transition-state theory on r2SCAN+rVV10 gives a single Al adatom on Al(111) with Ge in a quarter of its top layer (remark: not checked against measurements; the added element's arrangement is assumed; the prefactor is assumed, and may be tenfold off) an adatom-surface atom exchange rate per path at 25 °C of 2e+09 s⁻¹, an adatom-surface atom exchange rate per path at 100 °C of 9e+09 s⁻¹, an adatom-surface atom exchange rate per path at 250 °C of 5.1e+10 s⁻¹ and an adatom-surface atom exchange rate per path at 400 °C of 1.3e+11 s⁻¹.
RPBE//rev-vdW-DF2 predicts that SiF₃I(ads) on the mixed Si–Ti termination of C54-TiSi₂(131) (unit cell edges a < b < c) (remark: the same calculation in rev-vdW-DF2 missed its lab check) has an Ead (negative = bound) of -0.02 eV and a formation energy referenced to gas-phase HF, SiH₄, HI and H₂ of -4.00 eV.
B2GP-PLYP-D3(BJ)//ωB97X-D3(BJ) predicts that the gas-phase dissociative electron attachment e⁻ + InF(OH)2 → In(OH)2 + F⁻ (remark: not checked against measurements) has a thermochemical onset at 0 K of 1.18 eV.
PBE0-D3(BJ) predicts that the gas-phase reaction BI → B + I has a length of the B-I bond to the dissociating ligand before dissociation of 2.133 Å, a total bond order to the leaving ligand (Wiberg-Mayer analysis) of 1.68, a relaxed force constant of the cleaved bond, before cleavage of 201 N/m, a sum of Bader atomic charges over the leaving ligand in the reactant of -0.30 e and a ΔE_elec for dissociation into unrelaxed fragments of 365 kJ/mol.
r2SCAN+rVV10 predicts that the Si₃₂P₄O₇₄ model of phosphosilicate glass with one phosphorus atom per eight silicon atoms (over 5 realizations of a 110-atom cell) (remark: the glass is a bond-switching model) has a density of 2.31 g/cm³.
r2SCAN on r2SCAN+rVV10 geometries gives one CH4 molecule in organosilicate glass (SiCOH) with CH2 as a quarter of its bridges (modelled as Si32C16O48H32) (at one cell's lowest site, centred 3.17 Å from the nearest atom of the undisturbed glass, closest contact H to H 2.69 Å) (remark: not checked against measurements; the glass is a bond-switching model) an energy of solution from the gas phase (negative if energetically favourable) of -0.11 eV.
r2SCAN gives a stack of monoclinic HfO2(001) between Ti3AlC(001) electrodes (interface (1)) (remark: one small model of the interface; the same calculation in HSE06 failed its lab check) an E_CBM(oxide) − EF of 0.57 eV.
harmonic transition-state theory on optB88-vdW//rev-vdW-DF2 predicts that the reaction HCHO* → HCO* + H* on Al-terminated θ-CuAl2(001) (remark: the same calculation in rev-vdW-DF2 missed its lab check on barriers) has a log10(k1/s⁻¹), forward step, T = 200 °C of -1.2, a log10(k1/s⁻¹), forward step, T = 300 °C of 1.5, a log10(k1/s⁻¹), forward step, T = 400 °C of 3.3, a log10 kb (s⁻¹ per site, unit coverages) at 300 °C of 5.3 and a reactive sticking coefficient at 300 °C (log10) of 0.0.
RPBE ΔSCF on r2SCAN+rVV10 geometries gives a Cl atom (bonded to Mo, and to Ni of the surface) of intact adsorbed MoOCl4 on clean NiSi(010) (Pnma setting, b the shortest axis) (adsorbed at a surface density of 0.89 × 10¹⁴ per cm²) (remark: not checked against measurements; the thin slab distorts; the surface is metastable, as it has a lower form; at best metastable, as a reacted form is lower) a BE(Cl 2p3/2) + Φ(adsorbate-free surface) − BE(Cl 2p3/2, Cl bonded to Mo in MoOCl₄ gas) of -2.78 eV.
ωB97M(2) with measured sublimation enthalpies and rev-vdW-DF2's formation energy of the solid gives the reaction 3 Al(CH3CH(CH2)CH3)3(g) + 4 Ti(CH3)Cl3(g) → Al3Ti(s) + 3 TiCl4(g) + 5/2 CH3CH(CH3)CH3(g) + 13/2 CH3C(CH2)CH3(g) + 4 CH4(g) (remark: the same calculation in ωB97M-V missed its lab check) an enthalpy of reaction at 298 K of -1.41 eV.
HSE06 (partly with r2SCAN force constants) + T-matrix and Boltzmann transport gives Na_In in zinc-blende indium monophosphide in F4̄3m, #216 (1E20 defects/cc, defect charge -2, free-carrier scattering off) (remark: the same calculation in r2SCAN missed its lab check on dopants that give free carriers; the defect's scattering is probably a little low) a mode-averaged phonon-defect scattering rate at 0.5 THz with only the interatomic force constants (IFCs) perturbed of 0.15 ns⁻¹, a mode-averaged phonon-defect scattering rate at 1 THz with only the interatomic force constants (IFCs) perturbed of 5.9 ns⁻¹, a mode-averaged phonon-defect scattering rate at 1.5 THz with only the interatomic force constants (IFCs) perturbed of 120 ns⁻¹, a mode-averaged phonon-defect scattering rate at 2 THz with only the interatomic force constants (IFCs) perturbed of 69 ns⁻¹ and a mode-averaged phonon-defect scattering rate at 3 THz with only the interatomic force constants (IFCs) perturbed of 50 ns⁻¹.
HSE06 on r2SCAN+rVV10 geometries gives wurtzite Al0.75Sc0.25N with Zr on 12.5% of the cation sites and compensating vacancies on 4.17% of the cation sites (stress-free, one quasi-random Al28Sc12Zr6N48 cell) (remark: this method missed its lab check) a calculated energy gap (counting any defect levels) of 3.59 eV.